Simulation summary

Within LAK on r²SCAN geometries, Sn-doped GaAs (F-43m, 6.9×10²⁰ cm⁻³, 3.12% of As sites substituted) (periodic array of neutral dopants, at the undoped r2SCAN lattice, no spin-orbit coupling) (remark: not checked against measurements) is found to have an Ec(L) − E_CBM in the undoped host of 0.269 eV and a L-valley energy relative to the conduction band edge (doped minus undoped) of 0.001 eV.

gaseous Ga(hfac) (name: (hexafluoroacetylacetonato)gallium) was studied in binary-encounter-Bethe (BEB) theory on Hartree-Fock orbitals with an ωB97M-V threshold (remark: this method missed its lab check), where its maximum total electron-impact ionization cross section equals 17.5 Å².

Within RPBE, an ordered alloy formed by replacing 1 out of every 8 In atoms with Sn in InP (F-43m, no. 216) (neutral In7SnP8 cell of symmetry F-43m, in shear on (111) along [11-2], other stresses relaxed) is found to have a τ_true(γ = 1.4%) of 0.26 GPa, a τ_true(γ = 3.5%) of 0.64 GPa, a τ_true(γ = 7%) of 1.18 GPa, a τ_true(γ = 10.5%) of 1.65 GPa, a τ_true(γ = 14%) of 2.02 GPa and a τ_true(γ = 17.5%) of 2.33 GPa.

Within DFT-r2SCAN, an additional He atom in a-Ti37Al27C36 (in one cell, at the highest saddle of the easiest endless path, with nearby atoms Ti 1.82, Al 2.17, Al 2.36 Å away, without zero-point energy) (remark: not checked against measurements; for H in metallic glasses such barriers are mostly above the measured ones; a learned potential made the glass) is found to have a permeation activation energy per atom relative to He gas of 2.86 eV and a diffusion activation energy ED of 1.59 eV.

Zn_{Al}-v_{Al} in α-Al2O3 (charge -1, spin 3/2, about C1 symmetry, nucleus: O with 3 Al at 1.87 to 1.94 Å, with the most spin) was studied in DFT-HSE06 (remark: the ground state is unsure), where its p-orbital spin population in the atom's PAW sphere equals 0.641 electrons.

Within r²SCAN + defect scattering theory, interstitial C next to a vacancy of Si in TiSi2 (Cmcm) (vacancy on the 4c Si site whose nearest neighbor is Si at 2.51 Å, in a hole beside the vacant site) (remark: not checked against measurements) is found to have a direction-averaged residual resistivity per atomic percent in the dilute limit of 62.9 μΩ cm per at.%, a dρ_0,a/dc (c → 0) of 25.0 μΩ cm per at.%, a residual resistivity increase per at.% of defects along [010], dilute limit of 120 μΩ cm per at.% and a residual resistivity increase per at.% of defects along [001], dilute limit of 44.2 μΩ cm per at.%.

wurtzite-type GaN with strontium substituted on 4.17% and zirconium on 4.17% of the cation sites (stress-free, one quasi-random Ga44Sr2Zr2N48 cell, lowest unconstrained path found for polarization reversal in 48 formula units) was studied in DFT-PBEsol (remark: not checked against measurements), where its switching barrier Eb equals 97.1 meV per formula unit.

Within DD-r²SCAN, In on Zn's site next to interstitial H in wurtzite ZnO (P63mc) (net spin 1 μB at charge +1 and 0 μB at charge 0, in a metastable form at charge +1) (remark: one charge is never the lowest (negative U); the pair isn't bound at some charges; such values missed their lab check) is found to have a vertical transition energy for radiative electron capture, initial charge state +1 of 0.46 eV, a vertical photoionization energy for electron emission from charge state 0 of 2.58 eV, a vertical PL energy, valence band hole captured by the defect at q = 0 of 0.77 eV and a vertical absorption energy for exciting a valence band electron to the defect at charge +1 of 2.89 eV.

Within DFT-r2SCAN, the recoil ejection of H from the surface of (100)-oriented Si (2×1 reconstruction, starting termination of one H per dimer atom, subsequent HCl uptake of 1.7 nm⁻²) (kick along the outward normal to the H atom, which has 1 H-Si bond to the surface and lies 0.56 Å below the highest atom, 1.18 nm² cell at 0 K) (remark: on a coarse k-mesh that may miss the band edges) is found to have a calculated pre-recoil slab bandgap of 1.76 eV.

the surface obtained by adsorbing 1.5 HBr per nm² on the bare (111) face of bixbyite-structured Y2O3 (1.94 nm² cell) was studied in rev-vdW-DF2//r²SCAN+rVV10, where its change in vacuum level on surface modification, aligned to the potential in the slab interior equals 0.27 eV.

Within RPBE//rev-vdW-DF2, AlI3* dissociation to AlI2* and I* on the Al/Rh-terminated RhAl(110) surface at a preadsorbed CH2CHCH2 coverage of 3.0 nm⁻² (1.01 nm² cell) (remark: no saddle, and the path may rise further) is found to have a maximum energy along the proposed reaction path, relative to the adsorbed reactant of 0.91 eV and an E_max(proposed path) − E(gas-phase reactant) of 0.53 eV.

Within DFT-r2SCAN, diffusion of the interstitial H along the Σ5 (210)[001] symmetric tilt grain boundary in fluorite NiSi2 (remark: not checked against measurements) is found to have a migration activation energy Ea,m parallel to [001] of 1.05 eV, a migration activation energy Ea,m parallel to [1-20] of 1.21 eV, a minimum migration barrier over directions, relative to the bulk value of 0.78 eV and a migration barrier in the easiest direction minus the bulk's, plus the segregation energy of -0.61 eV.